{"formula": "wurtzite aluminum nitride", "case": "(V_Al–S_N) defect complex, charge -1, spin 1/2, about C1 symmetry, nucleus: Al with 3 N at 1.86 to 1.88 Å and 1 S at 2.23 Å, 5.16 Å from the atom with the most spin", "xc": "DD-PBE0 on HSE06 geometries", "remark": "rough, as it's sensitive to the k-mesh; the isotropic part lacks core polarization", "²⁷Al Fermi contact coupling A_iso [MHz]": 3.25, "²⁷Al dipolar hyperfine coupling b (A_∥ = a_iso + 2b) [MHz]": 1.55}
{"formula": "α-alumina", "sg": "R-3c, No. 167", "case": "(O_i–La_Al) defect complex, charge +2, spin 1, about C1 symmetry, nucleus: Al with 5 O at 1.78 to 2.02 Å, 2.26 Å from the atom with the most spin", "xc": "r2SCAN on HSE06 geometries", "remark": "the isotropic part lacks core polarization", "²⁷Al Fermi contact coupling A_iso [MHz]": -8.14, "²⁷Al dipolar hyperfine coupling b (A_∥ = a_iso + 2b) [MHz]": 0.26}